Simulation summary

- Rb₃Cl₂Br (space group P3̄m1): r2SCAN+D3(BJ) calculated Eg 5.01 eV